A Pt atom occupying an Ir lattice site (next to 12 Ir) in RuIr$_7$ in Fm-3m (1-in-28 replacement) was studied in GGA-PBEsol, where its D(E) averaged from about 0.4 eV below to about 0.4 eV above E$_F$ equals 0.944 states/eV per atom.
Within LDA, a Sb atom occupying a Cr lattice site in WCr$_4$Al in F-43m (1-in-16 replacement) is found to have a D(E) averaged from about 0.4 eV below to about 0.4 eV above E$_F$ of 0.707 states/eV per atom.
Within r²SCAN, BaSr$_2$Cu in R3m is found to have a D(E) averaged from about 0.4 eV below to about 0.4 eV above E$_F$ of 1.004 states/eV per atom.
Within rev-vdW-DF2, a Hf atom occupying a Ta lattice site in TiTaCo$_2$Al$_4$ in P4mm (1-in-4 replacement) is found to have a D(E) averaged from about 0.4 eV below to about 0.4 eV above E$_F$ of 0.704 states/eV per atom.
Hf$_3$ZrCo$_4$ in R-3m was studied in GGA-PBEsol, where its D(E) averaged from about 0.4 eV below to about 0.4 eV above E$_F$ equals 0.991 states/eV per atom, its spin polarization around the Fermi energy equals -5.17 % and its highest spin moment of any atom equals 0.637 Bohr magnetons.
Within HSE, BaPtSn$_3$ in I4mm is found to have a D(E) averaged from about 0.4 eV below to about 0.4 eV above E$_F$ of 0.296 states/eV per atom.
Within HSE, a Pb atom occupying a Nb lattice site in NbB$_2$ in P-3m1 (1-in-18 replacement) is found to have a D(E) averaged from about 0.4 eV below to about 0.4 eV above E$_F$ of 0.283 states/eV per atom.
A Ta atom occupying a vanadium lattice site (site 2 of 3) in V$_5$Al in C2/m (1-in-20 replacement) was studied in mBEEF, where its D(E) averaged from about 0.4 eV below to about 0.4 eV above E$_F$ equals 1.057 states/eV per atom.
A Ni atom occupying a Pt lattice site in Ca$_2$Pt$_2$In in C2/c (Ni doping level: 25%) was studied in r2SCAN+SOC, where its D(E) averaged from about 0.4 eV below to about 0.4 eV above E$_F$ equals 0.408 states/eV per atom.
Within r²SCAN, a neutral Sb-on-Zr antisite (5-fold site) in Zr$_5$Sb$_3$ in P6$_3$/mcm (cell size N$_{atoms}$ = 48) is found to have a D(E) averaged from about 0.4 eV below to about 0.4 eV above E$_F$ of 0.656 states/eV per atom.
Within TASK, an Al atom occupying a Si lattice site (site 2 of 3) in Ru$_7$Ge$_2$Si$_5$ in P4/mmm (Al doping level: 20%) is found to have a D(E) averaged from about 0.4 eV below to about 0.4 eV above E$_F$ of 0.158 states/eV per atom.
Within r2SCAN+D3(BJ), HfZrIr$_3$W in R3m is found to have a D(E) averaged from about 0.4 eV below to about 0.4 eV above E$_F$ of 0.711 states/eV per atom.